{"compound": "HF/α-Al2O3(1-102) adsorption system (4.1 molecules nm⁻², initially clean surface)", "system": "1.22 nm² cell", "method": "r2SCAN+rVV10", "vacuum level offset between the modified and unmodified surfaces (modified minus unmodified), referenced to the bulk-like region of the slab [eV]": 1.39}
{"compound": "Ge(100)-(2×1), with one Cl on each dimer atom, after adsorbing 3.1 O per nm²", "system": "1.28 nm² cell", "method": "RPBE//r2SCAN+rVV10", "remark": "a rebuilt layer, which a real surface needn't reach; r2SCAN+rVV10 missed its lab check on level shifts", "vacuum level offset between the modified and unmodified surfaces (modified minus unmodified), referenced to the bulk-like region of the slab [eV]": 0.09}